When trigonal iron gallium oxide Fe3GaO6 (space group P3) (transition: Curie) is calculated with r2SCAN fit to orders, the mean-field T_C from exchange constants fitted to the energies of magnetic configurations is 1390 K, the Curie-Weiss temperature from energy mapping is -1294 K, the spin-wave bandwidth (total-energy mapping method) is 168 meV and the D_sw (energy-mapping method) is 2152 meV Å².
When orthorhombic cadmium zinc iron sulfide Cd2Zn5Fe2S10 (space group Pma2) (transition: Curie) is calculated with r2SCAN+rVV10 fit to orders, the mean-field T_C from exchange constants fitted to the energies of magnetic configurations is 1500 K, the Curie-Weiss temperature from energy mapping is -2368 K and the spin-wave bandwidth (total-energy mapping method) is 196 meV.
When trigonal cobalt fluoride CoF2 (space group P-31m) (transition: Curie) is calculated with r2SCAN+U fit to orders, the mean-field T_C from exchange constants fitted to the energies of magnetic configurations is 85 K, the Curie-Weiss temperature from energy mapping is -50 K, the spin-wave bandwidth (total-energy mapping method) is 18 meV and the D_sw (energy-mapping method) is 92 meV Å². Experimentally, CoF2 (P42/mnm) has a Curie-Weiss temperature of -53 K.
We ran r2SCAN+U fit to orders on ZnCo4Fe6GeO16 (space group Cm) (transition: Curie) and found that its mean-field T_C from exchange constants fitted to the energies of magnetic configurations is 332 K, its Curie-Weiss temperature from energy mapping is -184 K, its spin-wave bandwidth (total-energy mapping method) is 104 meV and its D_sw (energy-mapping method) is 78 meV Å².